Calculated properties

An O atom (bonded to 2 In and 1 Zn; to 3 In and 1 Zn without the defect; 2.50 Å from the defect) at interstitial H (charge +1; as a hydroxyl; nearest metals Zn at 2.3 Å, Zn at 2.6 Å, Zn at 2.7 Å, In at 2.8 Å and In at 2.8 Å) in amorphous In-Ga-Zn oxide (In:Ga:Zn = 4:2:3) was studied in LAK on r2SCAN geometries (remark: such values missed their lab check; a learned potential made the glass), where its C_Q(¹⁷O) equals -1.81 MHz.
The reaction SiH2(g) + CH3* → CH2(SiH3)* (insertion in a surface bond) at a surface Si atom at a step's edge on bilayer-stepped 4H-SiC(000-1), otherwise H-saturated (adjacent Si-H group, surface supercell of 2.62 nm²) was studied in ωB97M-V//r2SCAN+rVV10 with a CCSD(T) cluster correction (remark: not checked against measurements; a structure isn't fully relaxed), where its adsorption energy before reaction (negative if bound) equals -0.40 eV and its energy change on going from the separated reactants to the product equals -2.44 eV.
A Cl atom (bonded to 2 Zr of the surface) of reacted SiHCl3 (split into Cl2HSi (on O and Zr) and Cl (on Zr)) on clean m-ZrO2(-111) (adsorbate coverage of 0.75 per nm²) was studied in HSE06 ΔSCF on r2SCAN+rVV10 geometries (remark: not checked against measurements; other products may be lower), where its ΔBE(Cl 2p3/2) vs. Cl bonded to Si in SiHCl3(g) equals -3.25 eV.
Within r2SCAN with HSE06 band edges, substitutional Rh on the In site in IGZO [R3m] is found to have a ZPL position for electron capture by a center of charge +1 of 1.66 eV, a reorganization energy for electron capture by the q = +1 defect of 0.63 eV, a ⟨ħω⟩ (e⁻ capture, initial q = +1) of 62 meV, a lower-bound Huang-Rhys factor for capture of an electron by the defect with charge +1 of 10.2, a classical barrier for electron capture by multiphonon emission at a center of charge +1 of 0.41 eV and an emission bandwidth at 300 K for electron capture by a center of charge +1 of 0.51 eV.
Within r2SCAN meta-GGA, a Zn atom (bonded to 4 O; 2.44 Å from the defect) at interstitial H (charge -1; as a hydroxyl; nearest metals Zn at 2.4 Å, Zn at 2.5 Å, In at 2.6 Å, In at 2.8 Å and In at 3.0 Å) in amorphous 2:1:1 indium-gallium-zinc oxide (remark: such values missed their lab check; a learned potential made the glass; metals trap two of the electrons, and in HSE06 such forms are almost never as stable as charge +1) is found to have a ⁶⁷Zn C_Q of 18.4 MHz and a quadrupolar asymmetry parameter ηQ of 0.61.
Tetrakis(tert-butoxo)hafnium adsorbed on a full inhibitor layer of butanethiol (bound by BuSH → C4H9* + S* + ½ H2; 2.7 per nm²) on bare W(110) (1.48 nm² cell) was studied in r2SCAN+rVV10 (remark: not checked against measurements; the inhibitors move aside, over an unknown barrier), where its adsorption energy for molecular (undissociated) adsorption, negative if favourable equals -0.94 eV.
the Σ11 (110) twist grain boundary in bcc Mo was studied in LAK + Landauer transport (remark: the same calculation in r2SCAN missed its lab check), where its resistance–area product (RA) equals 1.09 fΩ m², its average reflection probability R equals 54.8 % and its G/A (Landauer) equals 0.5029 ×10¹⁵ S/m².
gaseous SnCl(NH2)3 (name: triamidochlorotin) was studied in ωB97M-V without VV10//ωB97X-D3(BJ) (remark: not checked against measurements), where its static isotropic electronic polarizability α_iso equals 11.8 Å3.